DFT results

the gas-phase reaction RhF4 → RhF3 + F by ωB97M-V//PBE0-D3(BJ) (remark: not checked against measurements; unsure, as CCSD(T) disagrees) => heat of reaction, ΔH, at 298 K 251.4 kJ/mol
gas-phase reaction P(OMe)3 → PH(OMe)2 + HCHO by r²SCAN-D4//PBE0-D3(BJ) (remark: not checked against measurements) => ΔrH(298 K) 165.0 kJ/mol
TaBr5 + HI → TaBr4I + HBr (gas-phase protonolysis) by PW6B95-D3(BJ)//ωB97X-D3(BJ) (remark: the same calculation in ωB97M-V missed its lab check on transition metals' reaction enthalpies) => reaction enthalpy ΔHr (298 K) 8.8 kJ/mol
gas-phase reaction CH3CH(CH3)CHC(CH3)CH3 → CH3C(CH3)CC(CH3)CH3 + H2 by ωB97M-V//PBE0-D3(BJ) (remark: not checked against measurements) => heat of reaction, ΔH, at 298 K 158.3 kJ/mol
gas-phase reaction Al(iPr-amd)(C2H5)2 → Al(iPr-amd)(C2H5) + C2H5, iPr-amd: N,N'-diisopropylacetamidinate by optB88-vdW//PBE0-D3(BJ) (remark: not checked against measurements) => heat of reaction, ΔH, at 298 K 314.4 kJ/mol
the gas-phase reaction MoHCp(CO)3 → MoH(CO)3 + Cp by r²SCAN-D4//PBE0-D3(BJ) (remark: not checked against measurements) => heat of reaction, ΔH, at 298 K 465.3 kJ/mol
vapor-phase conversion of RhCl(CO)2 and SiH2I2 into RhI(CO)2 and SiH2ClI by exchange of ligands by CCSD(T)//ωB97X-D3(BJ) (remark: not checked against measurements) => reaction enthalpy ΔHr (298 K) -46.8 kJ/mol
gas-phase reaction Al(MeCp)(CH3)2 → Al(CH3)2 + MeCp by RPBE//PBE0-D3(BJ) (remark: not checked against measurements) => heat of reaction, ΔH, at 298 K 257.3 kJ/mol
the gas-phase reaction CH2C(NH2)NH2 → CH2CNH + NH3 by ωB97M(2)//PBE0-D3(BJ) (remark: not checked against measurements) => heat of reaction, ΔH, at 298 K 97.5 kJ/mol
the gas-phase reaction NbF5 + SiH4 → NbHF4 + SiH3F by CCSD(T)//PBE0-D3(BJ) (remark: not checked against measurements) => ΔrH(298 K) 34.5 kJ/mol
gas-phase reaction Hacac → CH3CCC(CH3)O + H2O, Hacac: acetylacetone (enol) by optB88-vdW//PBE0-D3(BJ) (remark: not checked against measurements) => heat of reaction, ΔH, at 298 K 192.4 kJ/mol
protolytic ligand substitution of WCl5(g) with HN(CH3)2(g) that produces W(N(CH3)2)Cl4(g) and releases HCl(g) by PW6B95-D3(BJ)//ωB97X-D3(BJ) (remark: the same calculation in ωB97M-V missed its lab check on transition metals' reaction enthalpies; strong spin-orbit coupling is left out) => reaction enthalpy ΔHr (298 K) -26.7 kJ/mol
gas-phase reaction Hf(NiPr2)(OMe)3 → Hf(NHiPr)(OMe)3 + propene by PBE0-D3(BJ) (remark: not checked against measurements) => ΔrH(298 K) 76.8 kJ/mol, ΔS(298 K, 1 bar) for the reaction 199 J/(mol K)
gas-phase reaction RhCl(CO)2 + NH3 → Rh(NH2)(CO)2 + HCl by ωB97M(2)//PBE0-D3(BJ) (remark: not checked against measurements) => ΔrH(298 K) 80.3 kJ/mol
gas-phase reaction Ti(OiPr)4 + H2 → TiH(OiPr)3 + iPrOH by ωB97M(2)//PBE0-D3(BJ) (remark: not checked against measurements) => ΔrH(298 K) 144.0 kJ/mol
gas-phase reaction ZnMe(NHEt) → ZnMe(NH2) + C2H4 by r²SCAN-D4//PBE0-D3(BJ) (remark: not checked against measurements) => ΔrH(298 K) 66.3 kJ/mol
NbCl5 + H2O2 → Nb(OOH)Cl4 + HCl (gas-phase protonolysis) by ωB97M-V//ωB97X-D3(BJ) (remark: this method missed its lab check on transition metals' reaction enthalpies) => reaction enthalpy ΔHr (298 K) -29.2 kJ/mol, reaction free energy ΔG at 100 °C and 1 bar -23.0 kJ/mol, reaction free energy ΔG at 200 °C and 1 bar -21.6 kJ/mol, reaction free energy ΔG at 300 °C and 1 bar -20.4 kJ/mol, reaction free energy ΔG at 400 °C and 1 bar -19.3 kJ/mol
insertion reaction In(CH3)3 + SiCl2 → In(SiCl2CH3)(CH3)2 in the gas phase by CCSD(T)//ωB97X-D3(BJ) => reaction enthalpy ΔHr (298 K) -197.0 kJ/mol
gas-phase reaction MoOF3 + SiH4 → Mo(O)HF2 + SiH3F by ωB97M-V//PBE0-D3(BJ) (remark: not checked against measurements) => ΔrH(298 K) -44.7 kJ/mol, ΔG (298 K, 1 bar) -46 kJ/mol, ΔG (500 K, 1 bar) -48 kJ/mol, ΔG (700 K, 1 bar) -51 kJ/mol
gas-phase oxygen transfer RhCp + N2O → RhOCp + N2 by PW6B95-D3(BJ)//ωB97X-D3(BJ) (remark: the same calculation in ωB97M-V missed its lab check on transition metals' reaction enthalpies) => reaction enthalpy ΔHr (298 K) -242.0 kJ/mol
the gas-phase reaction Al(CH3CH(CH3)O)(CH3)2 + cyclo[OSiH2OSiH2OSiH2OSiH2] → Al(OSiH2OSiH2OSiH2OSiH2OCH(CH3)2)(CH3)2, second reactant: a molecular model of a siloxane ring of four Si; surface modeled: silica by ωB97M-V//ωB97X-D3(BJ) (remark: not checked against measurements; the new group bends back onto the metal, which a surface may not allow; the bond is only partly broken in the product) => reaction enthalpy ΔHr (298 K) -110.8 kJ/mol, reaction free energy ΔG at 100 °C and 1 bar -27.9 kJ/mol, reaction free energy ΔG at 200 °C and 1 bar -6.7 kJ/mol, reaction free energy ΔG at 300 °C and 1 bar 14.1 kJ/mol, reaction free energy ΔG at 400 °C and 1 bar 34.6 kJ/mol
Ga(CH3)3 + H2O2 → Ga(CH3)2(OOH) + CH4 (gas-phase protonolysis) by r²SCAN-D4//ωB97X-D3(BJ) => reaction enthalpy ΔHr (298 K) -103.5 kJ/mol
the gas-phase reaction WO2Cl2 → WOCl2 + O by optB88-vdW//PBE0-D3(BJ) (remark: not checked against measurements; a ground state's spin is unsure) => heat of reaction, ΔH, at 298 K 732.3 kJ/mol
the gas-phase reaction Hf(tBu)(OMe)3 → HfH(OMe)3 + Me2C=CH2 by r²SCAN-D4//PBE0-D3(BJ) (remark: not checked against measurements) => ΔrH(298 K) 94.4 kJ/mol